Simulation summary

As<sub>2</sub>Hf<sub>3</sub>Si<sub>3</sub>Te [No. 62] by r²SCAN -> mass density 8.88 g/cm3, signed distance to the hull of all other phases (positive above) 95 meV/atom, E<sub>coh</sub> 5.25 eV per atom, density of states at the Fermi level 0.23 per eV per atom
B<sub>7</sub>HHf<sub>2</sub>Sc<sub>2</sub> [No. 166] by r²SCAN -> atomic volume 10 Å3/atom
ordered Mg<sub>0.5</sub>Zn<sub>0.5</sub>Se<sub>2</sub> [No. 14], H interstitial defect by r²SCAN, against HSE06's band edges -> donor transition level below the conduction band minimum 1.28 eV, acceptor level position above E<sub>v</sub> 0.64 eV, depth ΔE of the deepest defect level from the closer of E<sub>c</sub> and E<sub>v</sub> 0.64 eV, formation energy of interstitial H⁺ with the Fermi level at the valence band maximum 1.07 eV
ordered In<sub>1.5</sub>Ga<sub>0.5</sub>O<sub>3</sub> [No. 146], (01-12) slab by r²SCAN -> specific surface energy 1.4 J/m2
titanium carbide Ti<sub>3</sub>C [No. 71] by r²SCAN -> mass density 4.42 g/cm3, signed distance to the hull of all other phases (positive above) 80 meV/atom, E<sub>coh</sub> 5.90 eV per atom, density of states at the Fermi level 0.90 per eV per atom
barium tantalum molybdenum arsenide BaTa<sub>18</sub>Mo<sub>16</sub>As<sub>4</sub> [No. 123] by r²SCAN+rVV10 -> E<sub>f</sub> -0.3 eV per atom
lanthanum oxide La<sub>3</sub>O [No. 139], treated as non-magnetic by r²SCAN -> E<sub>f</sub> -1.5 eV per atom
Lu2Cu2O5 [Pna21], (110) surface by r²SCAN+U+rVV10 -> specific surface energy 1.5 J/m2
Cs2Th2As3 [P-3m1] by rev-vdW-DF2 -> mass density 5.81 g/cm3, signed distance to the hull of all other phases (positive above) 72 meV/atom, density of states at the Fermi level 0.38 per eV per atom
monoclinic Gd<sub>2</sub>O<sub>3</sub> [No. 12] by r²SCAN -> highest magnetic moment on any atom 6.85 μB, volume magnetization μ<sub>0M</sub> 0.00 T, energy by which FM order is favored over the best competing order -5 meV per magnetic atom
copper gallium aluminum oxide Cu<sub>2</sub>GaAlO<sub>4</sub> [No. 164] by an optimally tuned hybrid (PBE-based) -> tuned short-range exact-exchange mixing parameter 27.0 %, Wannier spread Ω of the orbital used for tuning 0.72 Å²
GaRhSe3 [Pnma] by r²SCAN -> shear modulus G 19 GPa, Young's modulus (Y) 49 GPa
Co<sub>3</sub>Ge<sub>5</sub>ReTe<sub>3</sub> [No. 7] by r²SCAN -> atomic volume 18 Å3/atom
NaAlO2 [P41212] by derived from HSE06, and from the study of self-trapping (r²SCAN, with the carrier's self-interaction removed), with any spin-orbit correction -> theoretical separation of the self-trapped hole level from the CBM (any SOC correction included in the gap) 3.49 eV
ordered Hg<sub>0.5</sub>Cd<sub>0.5</sub>O [No. 166] by HSE06 -> theoretical minimum vertical gap between the valence and conduction bands 2.02 eV, theoretical E<sub>gap</sub> with SO coupling 2.03 eV, mass density 8.61 g/cm3, signed distance to the hull of all other phases (positive above) -26 meV/atom
Cd2ZnTe3 [Cc] by a search for surface states (r²SCAN+rVV10) (remark: may differ on a face or cut of like energy) -> theoretical extension of empty surface states into the gap from the conduction band edge 0.00 eV, theoretical extent of occupied surface states into the band gap 0.00 eV, theoretical total extent of surface states into the band gap 0.00 eV
Ca3PbCdS5 [Cm] by HSE06 -> theoretical energy band gap 2.4 eV
indium bismuth oxide In<sub>31</sub>Bi<sub>29</sub>O [No. 8] by r²SCAN+rVV10 -> mass density 8.69 g/cm3, signed distance to the hull of all other phases (positive above) 36 meV/atom, E<sub>coh</sub> 2.66 eV per atom, density of states at the Fermi level 0.24 per eV per atom
SnGe2O6 [P42/mnm], (100) surface by r²SCAN+rVV10 -> specific surface energy 1.4 J/m2
NO<sub>5</sub>Ta [No. 71] by HSE06 -> E<sub>f</sub> -1.4 eV per atom
nickel gallium nitride Ni<sub>5</sub>Ga<sub>2</sub>N [No. 65] by r²SCAN -> E<sub>f</sub> -0.2 eV per atom
copper scandium sulfide CuScS<sub>2</sub> [No. 12] by r²SCAN -> net magnetic moment μ 0.0 μ_B/atom
magnesium gallium telluride MgGa<sub>2</sub>Te<sub>4</sub> [No. 7] by r²SCAN+rVV10 -> mass density 5.01 g/cm3, signed distance to the hull of all other phases (positive above) 5 meV/atom, E<sub>coh</sub> 3.12 eV per atom
copper molybdenum oxide Cu<sub>2</sub>MoO<sub>4</sub> [No. 141] by r²SCAN+U -> atomic volume 15 Å3/atom
CaO<sub>6</sub>PrSbSr [No. 2] by HSE06 (remark: 4f levels left out) -> theoretical minimum vertical gap between the valence and conduction bands 5.64 eV
tantalum niobium carbide Ta<sub>3</sub>Nb<sub>4</sub>C<sub>7</sub> [No. 176] by r²SCAN -> theoretical energy band gap 0.0 eV
neodymium rhodium bismuth antimonide Nd<sub>32</sub>RhBi<sub>15</sub>Sb<sub>16</sub> [No. 221] by r²SCAN -> shear modulus G 35 GPa, Young's modulus (Y) 87 GPa
Sc(O<sub>2</sub>)(OH)·3H<sub>2</sub>O [No. 8] by HSE06 -> theoretical energy band gap 5.4 eV
niobium tungsten oxide Nb<sub>2</sub>WO<sub>8</sub> [No. 59] by HSE06 -> theoretical energy band gap 3.1 eV
Bi<sub>2</sub>MoO<sub>14</sub>V<sub>2</sub>W [No. 2] by HSE06 -> theoretical energy band gap 3.1 eV
CdPRaSe<sub>2</sub>Sm [No. 63] by DD-r²SCANH (remark: 4f levels left out) -> bandgap difference (lowest direct − fundamental, DD-r2SCANH) 0.10 eV
YScS3 [Cmcm] by evGW0 -> theoretical energy band gap 1.9 eV